Relaxed structures from a DFT study of In on Si's site at the C core of the basal 90° Shockley partial in SiC (P63mc)

They can include metastable forms and reference structures, such as a clean host or a free molecule. Learned potentials proposed many of the starting structures, and made any amorphous part.

The defect in the dipole's cell (C448InSi447, charge +1, net moment 2 μB), relaxed in r2SCAN:
896
Lattice="19.5304 -20.1947 -1.4829 17.7455 20.1947 1.5496 0 0 12.3107" pbc="T T T"
C 7.02 -2.95 -0.099
Si 5.297 -2.28 -0.091
C 19.099 -17.971 -0.029
Si 20.901 -17.345 -0.029
C 20.983 -15.45 -0.006
C 15.688 -15.425 -0.011
Si 17.464 -14.801 -0.005
Si 22.776 -14.823 0.002
C 17.5 -12.908 0.016
C 22.814 -12.916 0.027
Si 15.738 -12.276 0.017
Si 21.042 -12.285 0.024
C 10.429 -10.419 0.025
C 15.737 -10.398 0.035
C 21.051 -10.389 0.042
Si 13.965 -9.782 0.035
Si 19.272 -9.76 0.043
C 8.648 -7.957 0.005
Si 10.423 -7.368 0.037
C 31.809 -5.314 0.03
Si 6.939 -4.845 -0.038
Si 28.177 -4.582 0.038
C 33.728 -2.81 -0.004
C 28.167 -2.606 0.003
Si 31.962 -2.154 -0.019
Si 26.387 -12.302 0.051
C 26.398 -10.386 0.055
Si 24.618 -9.743 0.052
C 13.943 -7.905 0.052
C 19.251 -7.863 0.062
C 24.614 -7.826 0.067
C 29.972 -7.821 0.054
Si 15.698 -7.261 0.061
Si 21.022 -7.23 0.068
Si 26.398 -7.178 0.068
C 10.417 -5.523 0.059
C 15.647 -5.377 0.085
C 20.969 -5.338 0.088
C 26.382 -5.255 0.082
Si 12.142 -4.829 0.081
Si 17.394 -4.729 0.091
Si 22.737 -4.694 0.096
C 12.088 -2.942 0.126
C 17.281 -2.836 0.115
C 22.624 -2.798 0.125
Si 10.319 -2.441 0.144
Si 15.485 -2.221 0.123
Si 20.795 -2.189 0.119
Si 26.23 -2.086 0.133
C 20.584 -0.304 0.137
Si 18.772 0.323 0.128
C 15.258 -0.335 0.151
Si 13.43 0.28 0.193
Si 24.048 0.375 0.193
C 25.858 -0.222 0.302
C 9.851 -0.607 0.458
C 8.424 -0.636 1.256
C 29.601 -0.198 1.306
C 2.887 -0.32 1.441
Si 4.707 0.289 1.391
Si 31.409 0.393 1.432
C 4.939 2.188 1.438
Si 18.244 -17.332 1.512
C 23.654 -15.464 1.539
C 18.327 -15.441 1.531
Si 14.835 -14.775 1.531
Si 20.111 -14.811 1.536
Si 7.765 -7.355 1.537
C 7.779 -5.498 1.519
C 4.423 -2.899 1.463
C 30.992 -2.758 1.533
Si 7.899 -2.44 1.467
Si 2.702 -2.218 1.462
Si 34.663 -2.187 1.529
Si 29.202 -2.062 1.504
C 34.865 -0.292 1.495
Si 36.675 0.333 1.507
C 31.583 2.276 1.503
Si 6.778 2.829 1.45
Si 33.362 2.885 1.516
Si 28.168 3.025 1.528
C 6.811 4.726 1.515
C 28.18 4.868 1.543
Si 29.95 5.453 1.541
Si 10.43 10.443 1.546
C 15.798 12.31 1.532
C 21.1 12.282 1.536
Si 17.582 12.93 1.53
Si 22.873 12.886 1.536
Si 12.241 12.975 1.531
C 17.64 14.823 1.509
C 22.91 14.764 1.513
Si 19.432 15.448 1.504
Si 14.097 15.484 1.506
C 19.547 17.346 1.474
Si 17.804 17.993 1.474
C 14.857 -12.895 1.552
C 20.151 -12.912 1.558
C 25.484 -12.925 1.586
Si 13.093 -12.272 1.553
Si 18.384 -12.282 1.559
Si 23.709 -12.287 1.572
C 13.089 -10.409 1.569
C 18.389 -10.394 1.577
C 23.723 -10.382 1.587
Si 11.315 -9.811 1.567
Si 16.615 -9.765 1.578
Si 21.941 -9.752 1.586
Si 27.291 -9.742 1.597
C 11.304 -7.952 1.578
C 16.59 -7.876 1.597
C 21.927 -7.848 1.603
C 27.295 -7.814 1.604
Si 13.056 -7.303 1.592
Si 18.353 -7.243 1.603
Si 23.706 -7.209 1.609
Si 29.079 -7.172 1.592
C 13.022 -5.429 1.618
C 18.297 -5.355 1.625
C 23.665 -5.308 1.628
C 29.091 -5.235 1.579
Si 9.55 -4.942 1.602
Si 14.754 -4.755 1.627
Si 20.054 -4.714 1.632
Si 30.921 -4.662 1.566
Si 25.444 -4.649 1.632
C 10.506 2.097 1.644
C 15.94 2.201 1.649
C 21.252 2.229 1.646
C 26.434 2.388 1.639
Si 12.305 2.775 1.646
Si 17.702 2.838 1.639
Si 22.986 2.88 1.645
C 12.24 4.679 1.605
C 17.616 4.725 1.612
C 22.923 4.76 1.611
Si 8.628 5.312 1.565
Si 14.023 5.334 1.605
Si 19.379 5.365 1.608
Si 24.663 5.432 1.597
C 8.637 7.239 1.558
C 13.994 7.242 1.58
C 19.34 7.256 1.584
C 24.644 7.298 1.579
C 29.955 7.318 1.561
Si 12.208 7.873 1.572
Si 17.558 7.879 1.58
Si 22.868 7.893 1.58
Si 28.181 7.921 1.564
C 12.208 9.785 1.554
C 17.55 9.769 1.559
C 22.856 9.763 1.564
Si 15.776 10.407 1.553
Si 21.088 10.395 1.558
Si 26.397 10.377 1.566
C 9.574 -3.119 1.666
C 14.653 -2.861 1.658
C 19.938 -2.82 1.655
C 25.354 -2.745 1.668
Si 12.867 -2.267 1.676
Si 18.128 -2.202 1.654
Si 23.489 -2.161 1.668
C 17.925 -0.317 1.668
C 23.23 -0.28 1.719
Si 16.108 0.309 1.679
Si 21.421 0.34 1.68
C 12.565 -0.382 1.75
Si 10.692 0.2 1.892
Si 26.614 0.548 1.875
Si 7.462 0.231 2.756
Si 28.84 0.555 2.815
C 5.605 -0.363 2.887
C 19.097 -17.969 3.049
Si 6.931 -4.867 3.049
C 7.005 -2.997 3.001
Si 5.327 -2.262 2.978
C 32.22 -0.264 2.985
Si 2.049 0.322 2.976
Si 34.029 0.352 3.029
C 7.677 2.121 2.97
C 2.235 2.215 2.991
C 29.008 2.394 3.046
Si 4.054 2.831 2.983
Si 30.769 2.949 3.048
Si 5.924 5.359 3.046
C 14.972 14.842 3.048
C 20.283 14.8 3.048
Si 22.064 15.41 3.049
Si 16.775 15.464 3.044
C 16.887 17.363 3.019
Si 20.899 -17.343 3.05
C 15.688 -15.425 3.066
C 20.981 -15.449 3.073
Si 17.464 -14.8 3.073
Si 22.774 -14.824 3.08
C 17.499 -12.908 3.094
C 22.813 -12.918 3.105
Si 15.738 -12.276 3.094
Si 21.041 -12.285 3.102
Si 26.388 -12.305 3.128
C 10.429 -10.419 3.103
C 15.737 -10.398 3.112
C 21.051 -10.389 3.12
C 26.399 -10.388 3.133
Si 13.964 -9.781 3.112
Si 19.272 -9.76 3.12
Si 24.618 -9.745 3.13
C 8.648 -7.956 3.083
C 13.943 -7.904 3.129
C 19.251 -7.863 3.139
C 24.615 -7.827 3.144
C 29.972 -7.822 3.132
Si 10.423 -7.366 3.118
Si 15.698 -7.26 3.138
Si 21.022 -7.23 3.145
Si 26.398 -7.178 3.146
C 10.417 -5.52 3.143
C 31.809 -5.314 3.107
Si 28.177 -4.583 3.116
C 33.727 -2.81 3.074
C 28.167 -2.606 3.081
Si 31.961 -2.154 3.059
C 34.201 2.239 3.053
Si 9.542 2.701 3.14
C 9.527 4.636 3.119
C 14.937 4.71 3.149
C 25.548 4.83 3.137
C 30.812 4.816 3.075
Si 11.321 5.302 3.134
Si 16.71 5.353 3.146
Si 22.03 5.382 3.146
Si 27.301 5.468 3.093
C 11.311 7.226 3.111
C 16.672 7.251 3.122
C 21.996 7.265 3.123
C 27.296 7.325 3.102
Si 9.532 7.874 3.098
Si 14.886 7.874 3.116
Si 20.219 7.883 3.12
Si 25.52 7.912 3.114
C 9.538 9.796 3.086
C 14.882 9.774 3.095
C 20.207 9.765 3.1
C 25.511 9.769 3.107
Si 13.106 10.419 3.09
Si 18.437 10.402 3.094
Si 23.737 10.383 3.1
C 13.125 12.332 3.073
C 18.455 12.297 3.072
C 23.739 12.255 3.081
Si 14.919 12.944 3.068
Si 20.231 12.914 3.071
C 15.647 -5.377 3.162
C 20.969 -5.338 3.166
C 26.382 -5.255 3.16
Si 12.142 -4.826 3.161
Si 17.394 -4.729 3.168
Si 22.737 -4.694 3.173
C 12.09 -2.94 3.207
C 17.28 -2.836 3.191
C 22.625 -2.798 3.203
Si 10.328 -2.416 3.231
Si 15.483 -2.221 3.199
Si 20.795 -2.189 3.196
Si 26.23 -2.086 3.21
C 15.253 -0.335 3.223
C 20.584 -0.304 3.215
Si 18.773 0.323 3.205
C 13.246 2.171 3.196
C 18.608 2.214 3.182
C 23.87 2.261 3.19
Si 15.02 2.818 3.182
Si 20.358 2.852 3.179
Si 25.57 2.974 3.175
C 20.277 4.736 3.151
Si 13.422 0.278 3.269
Si 24.047 0.375 3.27
C 25.859 -0.222 3.38
C 9.903 -0.576 3.526
C 8.313 -0.56 4.155
C 29.596 -0.197 4.384
C 4.432 -2.879 4.53
Si 7.891 -2.395 4.518
Si 2.707 -2.216 4.534
C 2.92 -0.32 4.499
Si 4.748 0.294 4.455
Si 31.407 0.394 4.51
C 4.933 2.186 4.515
Si 6.771 2.78 4.52
C 17.984 19.891 4.534
Si 18.244 -17.33 4.59
C 23.655 -15.469 4.615
C 18.326 -15.44 4.609
Si 14.835 -14.775 4.609
Si 20.109 -14.81 4.614
C 14.857 -12.895 4.63
C 20.15 -12.912 4.636
Si 13.093 -12.272 4.631
Si 18.383 -12.282 4.636
Si 23.711 -12.292 4.649
C 13.089 -10.409 4.647
Si 11.315 -9.81 4.645
Si 7.768 -7.356 4.617
C 7.781 -5.502 4.6
Si 30.921 -4.662 4.643
C 30.991 -2.757 4.611
Si 34.662 -2.187 4.608
Si 29.201 -2.063 4.581
C 34.863 -0.292 4.574
Si 36.672 0.334 4.588
C 31.583 2.276 4.58
Si 33.361 2.885 4.593
Si 28.168 3.024 4.606
C 6.816 4.687 4.576
C 28.18 4.867 4.621
Si 8.625 5.293 4.641
Si 29.95 5.453 4.619
C 8.635 7.226 4.635
C 29.954 7.318 4.639
Si 12.205 7.866 4.649
Si 28.181 7.921 4.642
C 12.207 9.781 4.63
C 17.55 9.77 4.637
C 22.856 9.763 4.641
Si 10.43 10.441 4.624
Si 15.776 10.407 4.631
Si 21.087 10.394 4.635
Si 26.397 10.377 4.644
C 15.798 12.31 4.61
C 21.098 12.279 4.614
Si 17.583 12.93 4.608
Si 22.87 12.88 4.616
Si 12.241 12.975 4.609
C 17.64 14.823 4.587
C 22.906 14.752 4.594
Si 19.431 15.448 4.582
Si 14.096 15.484 4.583
C 19.543 17.345 4.555
Si 17.802 17.994 4.555
C 25.487 -12.938 4.658
C 18.389 -10.394 4.655
C 23.724 -10.385 4.664
Si 16.615 -9.765 4.655
Si 21.942 -9.753 4.663
Si 27.292 -9.743 4.674
C 11.305 -7.951 4.656
C 16.59 -7.877 4.674
C 21.928 -7.849 4.681
C 27.296 -7.814 4.681
Si 13.056 -7.302 4.67
Si 18.353 -7.243 4.681
Si 23.706 -7.209 4.686
Si 29.079 -7.172 4.669
C 13.023 -5.429 4.696
C 18.297 -5.355 4.702
C 23.665 -5.309 4.706
C 29.09 -5.235 4.656
Si 9.543 -4.923 4.678
Si 14.755 -4.755 4.705
Si 20.055 -4.714 4.709
Si 25.444 -4.649 4.709
C 9.56 -3.091 4.74
C 14.657 -2.862 4.736
C 19.938 -2.821 4.732
C 25.355 -2.745 4.746
Si 18.129 -2.203 4.731
Si 23.489 -2.161 4.746
C 17.925 -0.317 4.743
C 10.511 2.086 4.723
C 15.94 2.201 4.725
C 21.253 2.229 4.724
C 26.435 2.388 4.717
Si 12.304 2.771 4.723
Si 17.702 2.837 4.717
Si 22.987 2.88 4.723
C 12.238 4.674 4.682
C 17.616 4.725 4.689
C 22.923 4.76 4.689
Si 14.021 5.332 4.682
Si 19.379 5.365 4.685
Si 24.663 5.432 4.675
C 13.992 7.24 4.658
C 19.34 7.256 4.662
C 24.644 7.298 4.656
Si 17.558 7.879 4.658
Si 22.868 7.893 4.658
Si 12.874 -2.264 4.755
C 12.583 -0.38 4.835
C 23.231 -0.28 4.796
Si 16.108 0.308 4.754
Si 21.421 0.34 4.758
Si 10.713 0.185 4.964
Si 26.612 0.548 4.952
Si 7.483 0.214 5.802
Si 28.841 0.555 5.895
C 5.614 -0.361 5.962
Si 2.069 0.321 6.046
C 7.681 2.111 6.043
C 19.098 -17.969 6.126
Si 20.901 -17.344 6.127
C 15.688 -15.424 6.145
C 20.981 -15.45 6.149
Si 6.935 -4.856 6.123
C 7.012 -2.982 6.068
Si 5.332 -2.258 6.056
Si 31.96 -2.154 6.137
C 32.218 -0.264 6.062
Si 34.027 0.352 6.107
C 2.237 2.213 6.067
C 34.2 2.24 6.131
C 29.008 2.394 6.124
Si 4.053 2.827 6.063
Si 30.769 2.949 6.126
Si 5.929 5.339 6.116
C 13.125 12.331 6.15
Si 14.919 12.944 6.146
Si 20.233 12.915 6.148
C 14.971 14.842 6.126
C 20.286 14.804 6.126
Si 22.068 15.417 6.122
Si 16.775 15.464 6.122
C 16.886 17.362 6.098
Si 17.464 -14.8 6.151
Si 22.775 -14.825 6.157
C 17.499 -12.908 6.172
C 22.813 -12.918 6.181
Si 15.738 -12.276 6.172
Si 21.041 -12.285 6.179
Si 26.388 -12.305 6.201
C 10.43 -10.42 6.18
C 15.737 -10.398 6.19
C 21.052 -10.389 6.198
C 26.4 -10.389 6.208
Si 13.965 -9.782 6.189
Si 19.272 -9.76 6.198
Si 24.618 -9.745 6.207
C 8.65 -7.958 6.16
C 13.944 -7.905 6.206
C 19.251 -7.863 6.217
C 24.615 -7.827 6.222
C 29.972 -7.822 6.209
Si 10.422 -7.361 6.193
Si 15.699 -7.261 6.215
Si 21.022 -7.23 6.223
Si 26.398 -7.178 6.223
C 10.415 -5.512 6.215
C 15.649 -5.378 6.239
C 20.969 -5.338 6.243
C 26.382 -5.255 6.237
C 31.809 -5.315 6.185
Si 12.143 -4.825 6.238
Si 17.395 -4.729 6.245
Si 28.177 -4.583 6.193
C 33.726 -2.81 6.152
C 28.167 -2.606 6.158
Si 9.545 2.692 6.217
C 9.527 4.628 6.198
C 14.937 4.71 6.226
C 20.277 4.736 6.229
C 25.548 4.83 6.215
C 30.812 4.816 6.153
Si 11.32 5.298 6.212
Si 16.71 5.353 6.223
Si 22.03 5.382 6.224
Si 27.302 5.468 6.171
C 11.311 7.222 6.189
C 16.672 7.251 6.199
C 21.996 7.265 6.2
C 27.296 7.324 6.179
Si 9.531 7.869 6.174
Si 14.885 7.873 6.193
Si 20.219 7.882 6.198
Si 25.52 7.911 6.191
C 9.537 9.793 6.163
C 14.882 9.773 6.173
C 20.207 9.765 6.178
C 25.511 9.769 6.184
Si 13.105 10.417 6.166
Si 18.437 10.402 6.172
Si 23.737 10.382 6.178
C 18.456 12.298 6.15
C 23.74 12.253 6.159
Si 22.737 -4.694 6.251
C 12.091 -2.94 6.283
C 17.284 -2.836 6.268
C 22.624 -2.799 6.28
Si 10.327 -2.412 6.305
Si 15.489 -2.221 6.275
Si 20.795 -2.189 6.274
Si 26.231 -2.087 6.288
C 15.265 -0.336 6.302
C 20.584 -0.304 6.292
Si 13.439 0.276 6.345
Si 18.772 0.323 6.282
Si 24.048 0.376 6.347
C 13.248 2.169 6.274
C 18.608 2.214 6.26
C 23.87 2.261 6.268
Si 15.021 2.818 6.26
Si 20.357 2.852 6.257
Si 25.57 2.973 6.254
C 25.863 -0.221 6.458
C 9.91 -0.575 6.587
C 8.327 -0.557 7.2
C 29.596 -0.197 7.462
Si 4.761 0.29 7.536
C 4.432 -2.879 7.605
Si 7.894 -2.39 7.594
Si 2.709 -2.217 7.611
C 2.928 -0.32 7.575
C 34.865 -0.292 7.648
Si 31.407 0.394 7.589
C 4.938 2.183 7.594
Si 6.776 2.775 7.598
C 19.548 17.348 7.629
Si 17.805 17.994 7.63
C 17.997 19.891 7.606
Si 18.245 -17.331 7.667
C 23.656 -15.467 7.691
C 18.327 -15.441 7.687
Si 14.835 -14.775 7.687
Si 20.111 -14.811 7.692
C 14.857 -12.895 7.707
C 20.151 -12.912 7.714
C 25.484 -12.926 7.729
Si 13.093 -12.272 7.708
Si 18.384 -12.282 7.714
Si 23.71 -12.287 7.724
C 13.089 -10.409 7.724
C 18.389 -10.394 7.733
C 23.723 -10.382 7.741
Si 11.315 -9.81 7.721
Si 16.615 -9.766 7.733
Si 21.941 -9.752 7.741
C 11.305 -7.951 7.73
Si 7.768 -7.357 7.692
Si 13.057 -7.304 7.746
Si 29.079 -7.172 7.746
C 7.782 -5.504 7.673
C 29.09 -5.236 7.734
Si 30.921 -4.662 7.721
C 30.991 -2.757 7.688
Si 34.663 -2.187 7.684
Si 29.201 -2.063 7.66
Si 36.674 0.334 7.659
C 31.582 2.277 7.658
Si 33.361 2.886 7.672
Si 28.168 3.024 7.684
C 6.818 4.685 7.652
C 28.18 4.867 7.699
Si 8.626 5.292 7.718
Si 29.95 5.453 7.697
C 8.635 7.225 7.712
C 13.992 7.24 7.735
C 19.34 7.256 7.739
C 24.644 7.298 7.734
C 29.955 7.318 7.716
Si 12.205 7.866 7.726
Si 17.558 7.879 7.735
Si 22.868 7.893 7.736
Si 28.181 7.92 7.72
C 12.207 9.781 7.707
C 17.55 9.77 7.714
C 22.856 9.762 7.719
Si 10.43 10.441 7.7
Si 15.776 10.407 7.708
Si 21.088 10.394 7.713
Si 26.398 10.376 7.722
C 15.798 12.31 7.688
C 21.099 12.28 7.691
Si 17.583 12.93 7.685
Si 22.871 12.883 7.692
Si 12.241 12.975 7.685
C 17.64 14.823 7.664
C 22.908 14.759 7.668
Si 19.432 15.45 7.659
Si 14.096 15.484 7.661
Si 27.291 -9.743 7.751
C 16.59 -7.877 7.752
C 21.927 -7.848 7.759
C 27.295 -7.814 7.758
Si 18.353 -7.243 7.759
Si 23.706 -7.209 7.764
C 13.026 -5.433 7.769
C 18.297 -5.356 7.78
C 23.665 -5.308 7.784
Si 9.543 -4.922 7.755
Si 14.758 -4.757 7.781
Si 20.055 -4.714 7.787
Si 25.444 -4.649 7.787
C 9.563 -3.089 7.817
C 14.664 -2.864 7.811
C 19.938 -2.821 7.81
C 25.355 -2.745 7.824
Si 12.883 -2.269 7.828
Si 18.129 -2.203 7.809
Si 23.489 -2.161 7.824
C 17.926 -0.317 7.823
Si 16.111 0.308 7.834
Si 21.421 0.34 7.835
C 10.515 2.078 7.802
C 15.94 2.2 7.804
C 21.252 2.228 7.801
C 26.435 2.387 7.795
Si 12.305 2.769 7.8
Si 17.702 2.837 7.795
Si 22.987 2.879 7.801
C 12.238 4.673 7.76
C 17.616 4.725 7.767
C 22.923 4.76 7.766
Si 14.021 5.332 7.759
Si 19.379 5.365 7.763
Si 24.663 5.431 7.752
C 12.599 -0.385 7.906
C 23.232 -0.28 7.874
Si 10.74 0.17 8.025
Si 26.613 0.548 8.032
Si 7.515 0.204 8.845
Si 28.842 0.555 8.975
C 6.998 -3.01 9.131
Si 5.332 -2.267 9.135
C 5.63 -0.368 9.052
C 32.221 -0.264 9.139
Si 2.058 0.321 9.115
C 7.686 2.113 9.127
C 2.239 2.213 9.143
Si 4.06 2.827 9.144
C 19.099 -17.97 9.203
Si 20.902 -17.346 9.204
C 20.983 -15.451 9.227
C 15.688 -15.425 9.222
Si 17.464 -14.8 9.228
Si 22.777 -14.824 9.234
C 17.499 -12.908 9.249
Si 15.738 -12.276 9.25
C 8.649 -7.956 9.239
Si 6.928 -4.87 9.193
C 33.728 -2.81 9.229
C 28.167 -2.606 9.236
Si 31.961 -2.154 9.214
Si 34.03 0.352 9.183
C 34.201 2.239 9.208
C 29.008 2.394 9.202
Si 30.769 2.949 9.205
C 30.812 4.816 9.231
Si 5.925 5.357 9.185
Si 27.301 5.468 9.249
C 9.538 9.796 9.239
C 14.882 9.773 9.25
Si 13.106 10.419 9.243
Si 18.437 10.402 9.249
C 13.125 12.332 9.226
C 18.456 12.298 9.227
C 23.74 12.253 9.235
Si 14.919 12.944 9.223
Si 20.233 12.915 9.226
C 14.972 14.842 9.203
C 20.286 14.804 9.202
Si 22.068 15.417 9.198
Si 16.775 15.464 9.199
C 16.886 17.363 9.173
C 22.815 -12.917 9.258
Si 21.042 -12.285 9.257
Si 26.388 -12.303 9.279
C 10.429 -10.419 9.257
C 15.737 -10.398 9.268
C 21.052 -10.389 9.275
C 26.398 -10.387 9.287
Si 13.965 -9.781 9.267
Si 19.272 -9.76 9.276
Si 24.618 -9.743 9.285
C 13.944 -7.905 9.284
C 19.251 -7.863 9.295
C 24.614 -7.826 9.3
C 29.972 -7.821 9.286
Si 10.423 -7.364 9.268
Si 15.698 -7.261 9.294
Si 21.022 -7.23 9.301
Si 26.398 -7.178 9.301
C 10.419 -5.517 9.289
C 15.648 -5.378 9.317
C 20.969 -5.338 9.321
C 26.382 -5.255 9.315
C 31.809 -5.314 9.262
Si 12.151 -4.834 9.313
Si 17.395 -4.729 9.323
Si 22.737 -4.694 9.329
Si 28.177 -4.583 9.271
C 17.283 -2.836 9.347
C 18.608 2.214 9.338
C 23.87 2.261 9.346
Si 9.544 2.695 9.292
Si 15.021 2.818 9.338
Si 20.357 2.852 9.335
Si 25.57 2.973 9.332
C 9.529 4.632 9.276
C 14.937 4.71 9.304
C 20.277 4.736 9.307
C 25.548 4.83 9.292
Si 11.321 5.3 9.289
Si 16.71 5.353 9.3
Si 22.03 5.382 9.301
C 11.312 7.225 9.268
C 16.672 7.251 9.277
C 21.996 7.265 9.278
C 27.296 7.324 9.257
Si 9.532 7.873 9.25
Si 14.885 7.873 9.27
Si 20.219 7.882 9.275
Si 25.52 7.911 9.269
C 20.207 9.764 9.255
C 25.512 9.769 9.262
Si 23.737 10.382 9.255
C 12.114 -2.957 9.356
C 22.624 -2.798 9.358
Si 10.362 -2.434 9.374
Si 15.487 -2.222 9.355
Si 20.795 -2.189 9.352
Si 26.231 -2.086 9.366
C 15.262 -0.336 9.383
C 20.584 -0.304 9.37
Si 13.434 0.277 9.424
Si 18.773 0.323 9.361
Si 24.048 0.375 9.426
C 13.246 2.169 9.353
C 25.861 -0.221 9.536
C 9.971 -0.61 9.637
C 8.447 -0.675 10.096
C 29.6 -0.198 10.54
Si 7.92 -2.408 10.619
C 2.898 -0.322 10.64
Si 4.726 0.282 10.613
Si 18.245 -17.332 10.744
C 4.425 -2.897 10.678
Si 2.705 -2.22 10.685
Si 29.202 -2.063 10.737
C 34.866 -0.292 10.727
Si 36.676 0.333 10.738
Si 31.409 0.394 10.666
C 4.947 2.185 10.678
C 31.583 2.276 10.736
Si 6.787 2.834 10.679
Si 33.362 2.885 10.749
C 6.812 4.729 10.716
C 22.903 14.748 10.743
C 17.64 14.823 10.741
Si 19.431 15.448 10.736
Si 14.096 15.484 10.739
C 19.545 17.345 10.704
Si 17.804 17.994 10.706
C 17.99 19.891 10.678
C 23.657 -15.465 10.77
C 18.327 -15.442 10.764
Si 14.835 -14.775 10.764
Si 20.111 -14.811 10.769
C 14.857 -12.895 10.785
C 20.151 -12.912 10.791
C 25.486 -12.927 10.813
Si 13.093 -12.272 10.786
Si 18.384 -12.282 10.792
Si 23.711 -12.287 10.803
C 13.089 -10.409 10.802
C 18.389 -10.394 10.81
C 23.723 -10.382 10.819
Si 11.315 -9.811 10.799
Si 16.615 -9.766 10.811
Si 21.941 -9.752 10.819
Si 27.291 -9.742 10.83
C 11.305 -7.952 10.808
C 16.589 -7.877 10.83
C 21.927 -7.848 10.836
C 27.295 -7.814 10.836
Si 7.766 -7.355 10.771
Si 13.057 -7.305 10.826
Si 18.353 -7.243 10.837
Si 23.705 -7.209 10.842
Si 29.079 -7.172 10.825
C 7.78 -5.5 10.751
C 29.091 -5.235 10.812
Si 9.549 -4.935 10.829
Si 30.922 -4.662 10.799
C 30.992 -2.758 10.766
Si 34.664 -2.187 10.762
Si 28.168 3.025 10.762
C 12.24 4.677 10.838
C 17.616 4.725 10.844
C 22.923 4.76 10.844
C 28.18 4.867 10.777
Si 8.631 5.311 10.795
Si 14.023 5.333 10.836
Si 19.379 5.365 10.841
Si 24.663 5.432 10.83
Si 29.95 5.453 10.775
C 8.638 7.238 10.788
C 13.994 7.242 10.812
C 19.34 7.256 10.817
C 24.644 7.298 10.812
C 29.955 7.318 10.794
Si 12.208 7.873 10.802
Si 17.558 7.879 10.812
Si 22.868 7.893 10.813
Si 28.181 7.921 10.797
C 12.208 9.785 10.784
C 17.55 9.77 10.791
C 22.856 9.763 10.797
Si 10.43 10.443 10.778
Si 15.776 10.407 10.785
Si 21.087 10.393 10.79
Si 26.397 10.377 10.8
C 15.798 12.31 10.765
C 21.097 12.277 10.769
Si 17.583 12.93 10.763
Si 22.869 12.878 10.768
Si 12.241 12.975 10.763
C 13.025 -5.434 10.852
C 18.297 -5.355 10.858
C 23.665 -5.308 10.861
Si 14.756 -4.756 10.861
Si 20.054 -4.714 10.865
Si 25.444 -4.649 10.865
C 9.579 -3.111 10.883
C 14.659 -2.863 10.893
C 19.938 -2.821 10.888
C 25.354 -2.745 10.901
Si 12.876 -2.269 10.909
Si 18.128 -2.203 10.888
Si 23.489 -2.161 10.901
C 17.925 -0.317 10.902
Si 16.109 0.308 10.913
Si 21.421 0.34 10.913
C 10.503 2.089 10.886
C 15.94 2.201 10.882
C 21.252 2.229 10.879
C 26.434 2.388 10.873
Si 12.304 2.773 10.879
Si 17.702 2.837 10.873
Si 22.986 2.879 10.878
C 12.585 -0.382 10.993
C 23.231 -0.28 10.951
Si 10.718 0.19 11.097
Si 26.615 0.548 11.111
In 7.474 0.274 11.838
Si 28.84 0.554 12.05
C 5.416 -0.43 12.16
C 32.222 -0.264 12.217
Si 2.061 0.318 12.202
C 2.239 2.211 12.222
C 7.72 2.361 12.232
Si 4.058 2.828 12.22
Si 34.03 0.352 12.261
C 34.201 2.239 12.286
C 29.008 2.394 12.279
Si 30.769 2.949 12.282
C 30.812 4.816 12.308
Si 5.928 5.356 12.272
Si 27.301 5.468 12.326
C 11.32 7.24 12.345
C 27.296 7.325 12.335
Si 9.534 7.877 12.329
Si 14.886 7.874 12.349
Si 25.52 7.912 12.347
C 9.538 9.798 12.318
C 14.882 9.774 12.328
C 20.207 9.765 12.333
C 25.511 9.769 12.34
Si 13.105 10.419 12.322
Si 18.437 10.402 12.327
Si 23.737 10.383 12.333
C 13.125 12.332 12.305
C 18.455 12.297 12.305
C 23.739 12.254 12.313
Si 14.919 12.944 12.301
Si 20.231 12.914 12.303
C 14.972 14.842 12.281
C 20.283 14.8 12.28
Si 22.064 15.41 12.271
Si 16.776 15.464 12.276
C 16.888 17.363 12.251
C 13.246 2.171 12.43
C 18.608 2.214 12.416
C 23.87 2.26 12.424
Si 9.552 2.765 12.374
Si 15.02 2.819 12.415
Si 20.357 2.852 12.413
Si 25.57 2.973 12.409
C 9.554 4.682 12.354
C 14.937 4.711 12.382
C 20.277 4.736 12.384
C 25.548 4.83 12.37
Si 11.333 5.324 12.367
Si 16.71 5.353 12.378
Si 22.03 5.382 12.379
C 16.672 7.251 12.355
C 21.996 7.265 12.356
Si 20.219 7.882 12.353
C 17.992 19.89 13.76
